## tetragonal Rh₃Cu [I4/mmm]
HSE03 results
theoretical energy band gap: 0.00 eV

## tetragonal Au₅CuBi₄ [I4], (1 1 0) surface plane, 18.2 Å slab
PBEsol results
theoretical energy band gap: 0.00 eV

## Mg3La3PdIn2 [P-62m], (10-10) surface, 6.6 Å film
HSE06 results
theoretical energy band gap: 0.00 eV

## orthorhombic CuMoO₄ [Cmcm], (1 1 0) surface plane, 9.6 Å slab
HISS results
theoretical energy band gap: 3.31 eV

## SrTcO₃, slab model of the (110) surface, around 10 Å in thickness, indices relative to the ordered structure's axes, outermost O exchanged for Se
HSEsol results
theoretical energy band gap: 0.94 eV

## SrCaAu2Sn2 [P-3m1], (11-20) surface, 4.8 Å film
HSE06 results
theoretical energy band gap: 0.00 eV

## hexagonal NbCrSi [P-62m], (10-10) surface plane, 11.4 Å slab
HSEsol results
theoretical energy band gap: 0.00 eV

## orthorhombic Co₂PtCu₂ [Immm]
HSE06 results
theoretical energy band gap: 0.00 eV

## Sr3AlGaAs4 [C2]
HSE06 results
theoretical energy band gap: 1.63 eV

## monoclinic PbSnSe₂ [P2₁/m]
evGW0@r²SCAN results
theoretical energy band gap: 0.60 eV

## monoclinic In₃Ga₂P₄Sb [Cm]
PBEsol results
theoretical energy band gap: 0.32 eV

## monoclinic Ca₆SeTe₂S₃ [C2]
HSE06 results
theoretical energy band gap: 2.50 eV

## monoclinic Mg₃PdZn [C2/m], (1 1 0) surface plane, 8.7 Å slab
HSE06 results
theoretical energy band gap: 0.00 eV

## tetragonal Na₂MgSnSe₄ [I-4], (1 0 0) surface plane, 10.3 Å slab
HSE06 results
theoretical energy band gap: 2.64 eV

## orthorhombic TiNbO₄ [Pmma]
LDA results
theoretical energy band gap: 0.00 eV

## orthorhombic Rb₂NiSb₂ [Cmcm], (1 0 0) surface plane, 14.7 Å slab
HSE06 results
theoretical energy band gap: 1.00 eV